Computed values

Calculations on Ag₂PtCeMg₄ (R-3m) with PET-OMat-S (machine-learned potential) yield a lowest optical phonon at the zone centre (negative if imaginary) of 15.93 cm⁻¹. With Stillinger-Weber (force field), we obtain for ordered Cd₀.₅Zn₀.₅S₀.₅Se₀.₅ (P3m1) (-1% biaxial strain in the (0001) plane) a volume of 23.5 Å³ per atom. Calculations on CdLi₂Ge (P-6m2) with DFT-PBEsol yield a volume of 18.3 Å³ per atom. With HSE06@PBE, we obtain for Si₂GeN₄ (P2₁/m) (-1.2% biaxial strain in the (100) plane) a calculated smallest direct gap of 5.540 eV. Calculations on TaAlBa₂O₆ (Fm-3m) with RPBE (remark: without LO-TO splitting) yield a highest zone-center phonon of 724 cm⁻¹. Calculations on S (P3₁21) with PET-OMat-S (machine-learned potential) (remark: doubtful: it includes the strain energy of another functional's geometry) yield an energy relative to the P3221 structure of -1.13 meV/atom. With GLLB-SC, we obtain for a sheet of ZnSnS₂ an electron effective mass of 0.60 electron masses. Calculations on cubic KGeI₃ with DFT (LDA) yield a bulk modulus of 24 GPa.